DFT results

With PBE0-D3(BJ), we obtain for the gas-phase reaction RhCl(cod) → Rh(cod) + Cl (cod: 1,5-cyclooctadiene) a length of the Rh-Cl bond to the dissociating ligand before dissociation of 2.269 Å, a total bond order to the leaving ligand (Wiberg-Mayer analysis) of 0.54, a relaxed stretching force constant of the bond being broken of 190 N/m, a total Bader charge of the departing ligand in the reactant complex of -0.60 e and a vertical bond dissociation energy, electronic energy only of 418 kJ/mol.